DFT results

O11 Te4 Y2 (No. 15)
functional: HSE06
average volume per atom: 14.7 Å³/atom

B1 Gd1 (No. 166)
functional: r²SCAN+rVV10
average volume per atom: 17.3 Å³/atom

Au3 Bi2 K1 Na2 (No. 166), NM calculation
functional: r²SCAN+rVV10
average volume per atom: 26.4 Å³/atom

ScV3O9 (P21/m)
functional: r²SCAN+rVV10
average volume per atom: 10.0 Å³/atom

In1 Mg1 Sc1 (No. 189)
functional: r2SCAN
average volume per atom: 22.8 Å³/atom

Bi2 In1 Nb1 O7 (No. 53)
functional: HSE06
average volume per atom: 13.9 Å³/atom

Tm2MgTiO6 (P21/c)
functional: r2SCAN
average volume per atom: 10.9 Å³/atom

Ca2NbO4 (Pbam)
functional: r2SCAN
average volume per atom: 12.8 Å³/atom

Ca1 Cu1 Pt1 (No. 74)
functional: PBEsol
average volume per atom: 17.1 Å³/atom

C2 Pr2 Te1 (No. 15)
functional: r2SCAN
average volume per atom: 23.1 Å³/atom

Bi1 S1 Sc2 (No. 166)
functional: r2SCAN
average volume per atom: 21.9 Å³/atom

Al31 Nb1 O48 (No. 146)
functional: r2SCAN
average volume per atom: 8.6 Å³/atom